crystal, symmetry, case, functional, remark, result
HI adsorbate on Si-terminated Mo₃Si(110) bearing 6.7 I atoms nm⁻², -, simulation cell of 1.35 nm² in the surface plane, rev-vdW-DF2, this method missed its lab check on clean surfaces, "surface binding energy of the adsorbate, Eb (negative if bound) -0.28 eV"
decomposition of adsorbed HCOOH to adsorbed HCO and adsorbed OH on Ir(111) with 7.8 preadsorbed Cl atoms per nm², -, simulation cell of 1.03 nm² in the surface plane, rev-vdW-DF2, "this method missed its lab check on clean surfaces' barriers; the layer rearranges into a higher form than its reference, and a lower one may exist; the search may have missed a lower arrangement of the layer; it binds differently on the clean surface", "transition-state energy relative to that on the clean surface, both referenced to the gas phase 1.12 eV"
cubic Ni₃Si, #221, Reᵢ, RPBE on r2SCAN geometries, not checked against measurements; it pushes an atom of Ni off its site, "dissolution energy of Re, referenced to bulk Re 4.49 eV"
4H-SiC(0001) passivated with one OH group per surface silicon, -, "band of the Si-O stretch of OH bonded to Si (the lower in wavenumber of 2 such; 6 modes per cell) at the reacting site before the step O-H* + Hf(NMe2)4 → O-Hf(NMe2)3* + HNMe2, lateral cell size 1.0 nm²", DFT (PBEsol), an idealized termination, mean bond distance of the stretching bonds 1.665 Å
the Σ7 (321)[-111] symmetric tilt grain boundary in rock-salt HfN, -, -, LAK + Landauer transport, the same calculation in r2SCAN missed its lab check on pure metals' clean boundaries, ASR (area-specific resistance) 1.66 fΩ m²; average electron reflection coefficient 65.6 %; ballistic Landauer conductance per unit area 0.3946 ×10¹⁵ S/m²
cubic BN, -, "C_N-Mg_B, q = -1, S = 1/2, approximately C_3v symmetry", hybrid DFT (HSE06), -, summed spin population Σρ(B) 0.03 electrons; summed spin population Σρ(C) 0.64 electrons; summed spin population Σρ(Mg) 0.09 electrons; summed spin population Σρ(N) 0.24 electrons
polar o-phase (Pca21) Hf₀.₅Zr₀.₅O₂(001) with RuAl(110) top and bottom contacts shorted together, -, "8 cation planes thick, ordered, RuAl in the CsCl structure strained to the film, abrupt single-domain, cubic fluorite reference for P, 1/2 O excess per outermost cation at the top interface, P oriented toward the top interface", spin-polarized r2SCAN+rVV10 on geometries relaxed without spin, not checked against measurements; includes any change in the interface's reconstruction, "oxidation energy of the stoichiometric interface (relative to O₂ at 0 K, uncorrected) -4.06 eV per O added"
the gas-phase dissociative ionization e⁻ + In(NMe2)2 → In(NMe2) + NMe2⁺ (rearranged) + 2 e⁻, -, -, PBE0-D3(BJ)//ωB97X-D3(BJ), not checked against measurements, thermochemical threshold at 0 K 6.48 eV
an O vacancy near the interface of amorphous La2O3 on amorphous SiO2, -, "5.9 Å into the amorphous SiO2 from interface 1, total charge 0, reaction: Si-Si + H2 → Si-H + H-Si", hybrid DFT (HSE06), one path at one site in one model; not checked against measurements, energy change from the isolated neutral site and gaseous H₂ to the initial state 0.00 eV; relative energy of the transition state (zero: separated neutral site and H₂ gas molecule) 1.99 eV; energy of the final state with respect to the neutral site plus free H₂ -0.60 eV
exit-channel complex of the gas-phase WF₆ + GeH₃ → WF₅ + GeH₃F abstraction, -, multiplicity: doublet, r2SCAN-D4//ωB97X-D3(BJ), not checked against measurements; strong spin-orbit coupling is left out, ΔH(298 K) relative to separated reactants -71.8 kJ/mol
zinc-blende ZnS, F-43m, C on Zn's site, hybrid DFT (HSE06), the host's gap may be too narrow, (+/2+) charge transition level above the VBM 0.70 eV; (+/2+) charge transition level below the CBM 2.68 eV
a shorted capacitor of polar (Pca21) ZrO2 (001) between W(110) electrodes, -, "8 cation planes thick, bcc W strained to fit the film, abrupt single-domain model, polarization counted from cubic fluorite, with 1 O removed for each outermost cation at its top interface, at the top electrode", LDA on r2SCAN+rVV10 geometries, the same calculation in r2SCAN+rVV10 missed its lab check; includes any change in the interface's bonding, ΔΦB for electrons (P away from electrode − P toward electrode) 0.64 eV
HBr adsorbed on bare amorphous HfO2, -, "coverage 0.84 per nm², reacted: split into Br (on Hf) and H (on O), 1 Br-H bond opened", HSE06-D3//r2SCAN+rVV10, "not checked against measurements; one small patch, and a learned potential made the glass; other products may be lower", "ΔE_ads, reactive, from the gas phase (exothermic < 0) -2.88 eV"
R3m γ-InSe with 3.12% Cl_Se (Cl concentration 5.3×10²⁰ cm⁻³), -, "layered bulk, periodic neutral impurities, site with 3 In neighbors in the layer's upper half (z), cell held at the host r2SCAN+rVV10 lattice, SOC neglected", LAK on r2SCAN+rVV10 geometries, the same calculation in HSE06 missed its lab check; the sampled k-points may miss some valleys, electron Drude effective mass 0.376 m_e; Drude plasma frequency 1.39 eV
amorphous In-Zn mixed oxide with a molar In-to-Zn ratio of 1:2, -, "In atom (neighbours O at 2.16, 2.18, 2.26, 2.29 and 2.59 Å; nearest metal Zn at 2.86 Å; 1.78 Å from the defect) with the most spin in its sphere at an O vacancy with one H 2.4 Å away (charge 0; as H on metal; the missing O was bonded to 2 In and 1 Zn; the metals nearest to the vacant site are In at 1.8 Å, Zn at 1.8 Å, In at 2.4 Å, In at 3.1 Å and Zn at 3.7 Å)", HSE06 on r2SCAN geometries, not checked against measurements; a learned potential made the glass; this method's Ga and In couplings were 30 to 70% too small in two measured radicals; the isotropic part lacks core polarization; this form is never the stable one in HSE06, isotropic hyperfine constant A_iso of ¹¹⁵In 3049 MHz; smallest-magnitude principal value of the ¹¹⁵In hyperfine tensor 2963 MHz; principal ¹¹⁵In hyperfine coupling constant of intermediate magnitude 2968 MHz; principal hyperfine parameter Aii of ¹¹⁵In (largest in magnitude) 3216 MHz
GaN, -, "As_N-V_N, spin-polarized, total moment 0 μB at charge state +1 and 1 μB at charge state 0, not the lowest-energy structure but a metastable one at charge state +1", HISS, "from an extrapolated curve; such barriers missed their lab check, and real ones can be far lower", "height of the crossing point above the initial-state minimum in the configuration coordinate diagram, electron capture at q = +1 0.00 eV"